Computed values

Mg2CdZn2O5 in R3m, -2% uniaxial strain along [11-20]; DFT (PBE); mean atomic volume: 13.1 Å³ per atom
Co4OF6 in No. 68; PBE+U; cell length a: 9.872 Å; unit-cell edge length b: 9.898 Å; cell length c: 5.004 Å